Simulation summary

With LAK on r²SCAN geometries, we obtain for a Ga atom (bonded to 5 O; 3.75 Å from the defect) at an O vacancy holding one H (charge -1; as H on metal; the missing O was bonded to 2 In and 2 Zn; nearest metals Zn at 2.0 Å, Zn at 2.1 Å, In at 2.1 Å, In at 2.3 Å and In at 3.7 Å) in amorphous oxide with a metal composition of In:Ga:Zn = 5:1:6 (remark: such values missed their lab check; a learned potential made the glass; metals trap two of the electrons, and in HSE06 such forms are almost never as stable as charge +1; includes a lasting rearrangement of the glass; the sign means little, as η is near 1) a ⁷¹Ga QCC (C_Q) of -15.5 MHz.

Calculations on an O atom (bonded to 1 In, 1 Ga and 1 Zn; 3.97 Å from the defect) at interstitial H (charge +1; as a hydroxyl; nearest metals Zn at 2.2 Å, Ga at 2.4 Å, Zn at 2.4 Å, In at 2.6 Å and In at 2.8 Å) in amorphous In-Ga-Zn oxide (In:Ga:Zn = 2:1:1) with DFT-r2SCAN (remark: not checked against measurements; a learned potential made the glass; without the cell's charged background, about 0.2 eV higher per unit of positive charge; with the core hole its sign may differ) yield an initial-state O 1s core-level shift (CLS) from the mean O binding energy in the defect-free film of -0.26 eV and an initial-state ΔBE(O 1s) vs. the same atom without the defect of 0.27 eV.

With HSE06 (relaxed in HSE06), we obtain for a substitutional chlorine impurity (Cl_O) in an amorphous oxide of Ga and Zn in the atomic ratio 5:1 (O position with first-shell Ga at 1.87, 1.93, 1.95 Å in the undefected host, EF at the CB minimum, (1/2)Cl2 and (1/2)O2 as energy references) (remark: a learned potential made the glass; not checked against measurements; one site in one model; includes a lasting rearrangement of the glass) an E^f (q = +1) of 3.31 eV and an E^f (q = -1) of 3.29 eV.

With optB88-vdW//rev-vdW-DF2, we obtain for scission of CH2OH* into CHOH* and H* on the (011) face of PtSi terminated by Si (axes b < a < c) (remark: not checked against measurements) a ΔEr (each adsorbed species calculated separately) of 0.40 eV.

With r²SCAN+rVV10, we obtain for a single Mo adatom on free-standing monolayer h-BN with an H-terminated six-atom ring vacancy (6 rim atoms, one H each) (saddle-point geometry for through-sheet diffusion) (remark: the top is a crossing of two electronic states) a nearest-neighbour Mo–N distance of 2.36 angstrom and a distortion energy of the sheet of 4.98 eV.

Calculations on dissociative electron ionisation of an isolated RuOBr2 molecule giving neutral RuBr2, O⁺ and 2 outgoing electrons with PBE0-D3(BJ)//ωB97X-D3(BJ) (remark: not checked against measurements; a ground state's spin is unsure) yield a thermochemical reaction threshold ΔE(0 K) of 17.94 eV.

With HSE06-D3(BJ)//r²SCAN+rVV10, we obtain for the etch step (*O)3Si(OH) + HF(g) → (*O)3SiF + H2O(g) (HF replacing OH, with a neighbouring group of the surface as the proton's relay) on a-SiO2 surface, OH coverage 4.1 nm⁻² (1.45 nm² cell, Si site starting with 1.59, 1.61, 1.64 and 1.65 Å bonds to O) (remark: not checked against measurements; one patch of a glass that a learned potential made; one site of one small amorphous model; the surface is metastable, as it has a lower form) an adsorption energy before reaction (negative if bound) of -0.74 eV, an energy change of reaction, separated reactants to products after desorption of -0.29 eV, a reaction energy before product desorption, relative to the separated reactants of -0.33 eV and a product desorption energy of 0.04 eV.

With r²SCAN+rVV10, we obtain for a 5-layer stack of BN in Ab Ba Cb Ba Ab stacking (stacking sequence read from the bottom up, capital letters denote anions) (remark: not checked against measurements) a M-point conduction-band minimum (CBM) measured from the upper-surface vacuum level of -1.209 eV, a CBM weight on layer 1 from the bottom of 13 %, a CBM weight on layer 2 from the bottom of 25 %, a CBM weight on layer 3 from the bottom of 25 %, a CBM weight on layer 4 from the bottom of 25 % and a CBM weight on layer 5 from the bottom of 13 %.